| Crystal | Symmetry | experiment | Method | Remark | Magnetic moment [μB/atom] |
|---|---|---|---|---|---|
| Mn₈Nb₃Zr | P-4m2 | - | r2SCAN | - | 0.00 |
| Ga₈Mn₃Pd | P4/mmm | - | r2SCAN | - | 0.13 |
| Cu₂MgS₅Y₂ | C2/c | - | r²SCAN+rVV10 | - | 0.00 |
| PaNi | Cmcm | - | r2SCAN | - | 0.00 |
| O₅TaY₂ | Cm | - | r2SCAN | - | 0.00 |
| C₂Mn₃ | Cmcm | - | r2SCAN | - | 1.42 |
| Cu₃O₄Si | C2 | - | HSE06 | - | 0.00 |
| Cl₄OV₂ | P-1 | - | r²SCAN+U+rVV10 | - | 0.57 |
| BaNb2Co2As4 | Pmna | - | r²SCAN+rVV10 | the magnetic order is undecided | 0.00 |
| MgAuInS2 | C2/m | - | r²SCAN+rVV10 | - | 0.00 |
| AsO₆TiY | P312 | - | r²SCAN+U+rVV10 | - | 0.00 |
| AlBBeMnO₆ | P2₁/c | - | HSE06 | - | 0.00 |
| Nb₅O₁₈Sr₇ | P2₁/c | - | PBEsol | - | 0.00 |
| hexagonal Fe₃Ge | - | saturation moment per atom = 1.65 μB (hexagonal D0_19 (ε), 0 K) | r2SCAN | - | 1.91 |
| Ni₂Pd₆Te | C2/m | - | PBEsol | the magnetic order is undecided | 0.26 |
| NSr₂ | R-3m | - | r²SCAN+rVV10 | - | 0.00 |
| InS₅TbZr | C2/m | - | r²SCAN+rVV10 | 4f moments left out | 0.00 |
| CoO₂Rb₃ | Pnma | - | r2SCAN | - | 0.00 |
| BiGaO₃ | P6₃/mmc | - | r2SCAN | - | 0.00 |
| Co₂Ga₃ | P4/mmm | - | r2SCAN | - | 0.00 |
| IrSF | P41 | - | r²SCAN+rVV10 | - | 0.00 |
| BrCl₄P | P4/nmm | - | r²SCAN+rVV10 | - | 0.00 |
| AlB₃Fe₁₀ | Fm-3m | - | r2SCAN | - | 1.67 |
| Cu₅S₄Te | R-3m | - | r²SCAN+rVV10 | - | 0.00 |